First-principles data

When GaIn6P3As4 (No. 160) is calculated with PBEsol, the K0 is 61 GPa.